formula, space group, case, functional, remark, ΔE_f [eV]
GaAlSSe2, Cc, "neutral Se vacancy (next to 2 Al and 1 Ga), 30-atom cell, from the pure elements", MS1, doubtful: it includes the strain energy of another functional's geometry, 3.25
Sn3O4, Pbam, "neutral Sn vacancy (6-fold site), 42-atom cell, Sn-rich", DFT-r2SCAN, -, 3.91
Ti2WTa2C5, R3m, "neutral Ti-on-W antisite, 40-atom cell, from the pure elements", PET-MAD-S 1.6 (machine-learned potential), -, -2.87
AlPSe3, C2/m, "neutral Se-on-P antisite, 30-atom cell, from the pure elements", SCAN+rVV10, doubtful: it includes the strain energy of another functional's geometry, 0.71
Ni2SbSn, P-6m2, "neutral missing Ni atom (v_Ni), pure-element reservoirs, 32-atom supercell", PET-OMat-S (machine-learned potential), -, 0.82
In2S7Sn3, P21/m, "neutral missing S atom (v_S) (site 6 of 7), pure-element reservoirs, 48-atom supercell", DFT-r2SCAN, -, 1.77
Ba2GaPt3, Pmm2, "neutral missing Pt atom (v_Pt) (next to 3 Pt), pure-element reservoirs, 24-atom supercell", DFT-HSE06, doubtful: it includes the strain energy of another functional's geometry, 0.88
Ir4MnSi3Y2, P-4m2, "neutral missing Ir atom (v_Ir) (site 1 of 3), pure-element reservoirs, 30-atom supercell", DFT-PBEsol, not the ground state, 2.78
Ba2IP, R-3m, "neutral P-on-I antisite defect (P_I), pure-element reservoirs, 28-atom supercell", TM, doubtful: it includes the strain energy of another functional's geometry, 4.32
Au7LaZn5, C2, "neutral missing Au atom (v_Au) (next to 9 Au, 1 La and 4 Zn), pure-element reservoirs, 26-atom supercell", N12, doubtful: it includes the strain energy of another functional's geometry, 1.05
ordered CdS0.6Te0.4, Cm, "neutral missing S atom (v_S) (site 2 of 3), pure-element reservoirs, 30-atom supercell", PET-MAD-S 1.6 (machine-learned potential), -, 3.01
MgO5TiZr, Cm, "neutral Ti-on-Zr antisite defect (Ti_Zr) (site 1 of 2), pure-element reservoirs, 48-atom supercell", r2SCAN+D3(BJ)-ATM, -, 0.74